Calculated properties

| crystal | system | theory | remark | result |
|---|---|---|---|---|
| an N dangling bond (backed by three Ga) with S in place of the N near the interface of Si3N4 on the polar faces of GaN | 1.0 Å into the GaN from interface 2, the N face, (000-1), of GaN against Si3N4 | HSE | one site in one model; a metastable level; the carrier is trapped on other atoms nearby; this method missed its lab check | transition level above valence band of GaN (+1/0) 0.86 eV |
| O interstitial near the Al2SiO5/GaN(0001) interface | 1.3 Å from interface 2 into the amorphous Al2SiO5, N-polar (000-1) GaN/Al2SiO5, 2 Al + 1 Si neighbours in charge state +2, 3 Al in charge state -2 | HISS | one site in one model; includes a wider rearrangement of the stack; the defect moves or rebonds away from this site; its depth differs with its charge; the same calculation in HSE06 missed its lab check | transition level above valence band of GaN (0/-2) 2.11 eV |
| Ga on Si's site near the interface of SiO2 on the polar faces of GaN | 1.3 Å into the amorphous SiO2 from interface 2, the N face, (000-1), of GaN against SiO2, at a site bonded to 1 N + 3 O | TASK | one site in one model; a metastable level in HSE06; involves a charge at which the stack's own anions bond to each other; the same calculation in HSE06 missed its lab check | transition level above valence band of GaN (+1/0) 1.04 eV |